DFT results

| Compound | Space group | System | lab value | Method | Theoretical band gap [eV] |
|---|---|---|---|---|---|
| ScV2B6 | P6/mmm | - | - | MVS | 0.00 |
| MgCdSSe(100) | Pmn21 | 4.2 Å thick film | - | r²SCAN+rVV10 | 3.16 |
| Ru4NiAl4Ge | Cm | - | - | HSE12 | 0.00 |
| TiCoNi2Al2 | - | (010) film, about 12 Å thick (on the ordered crystal's own axes), with Si for the outermost Al | - | HSE06 | 0.00 |
| SrCaIn2Al2Te4Se4 | P2 | - | - | M06-SX | 2.07 |
| Hf4C3 | R-3m | (11-20) surface, 8.2 Å film | - | HSE06 | 0.00 |
| Na5HCl2F2 | C2/m | - | - | mBJ | 7.95 |
| HfTa6Mo2(100) | C2/m | 9.8 Å thick film | - | SCAN+rVV10 | 0.00 |
| SrPdSb | I41md | - | - | HSE06 | 0.00 |
| Sc3RhNi2 | P4/mmm | - | - | HSE06 | 0.00 |
| Mg2GeO4(001) | Fddd | 13.5 Å thick film | Mg2GeO4 (spinel, Fd-3m): optical gap 5.1 eV (film, spectroscopic ellipsometry) | vdW-DF2 | 2.93 |
| InAlN2(100) | Pna21 | 8.6 Å thick film | Al0.5In0.5N (alloy, wurtzite, P63mc): optical gap 2.56 eV (film, sputtered on sapphire, degenerate n-type 10^20-10^21 cm-3, Burstein-Moss shifted) | HSE06 | 2.15 |
| NaSe | P63/mmc | (11-20) surface, 9.3 Å film | - | HSE06 | 1.72 |
| InS | R-3m | sheet, 1 layer | bulk InS (β, orthorhombic, Pnnm): band gap 2.07 eV (indirect) | HSE06+D3 | 2.63 |
| RhCoRu2Ni2 | Cm | - | - | HSE06 | 0.00 |
| CePd2Al3In5 | Cm | - | - | rVV10 | 0.00 |